Calculated properties

We ran PBEsol on Cs substituting for K in KH [Fm-3m] (1 in 16) and found that its energy of substitution is 0.22 eV.
We ran HSE06 on a Zn-for-In substitution (Zn(In)) (site 2 of 4) in ordered BaIn2.5Ga1.5 [C222, no. 21] (1 in 15) and found that its energy of substitution is 0.15 eV.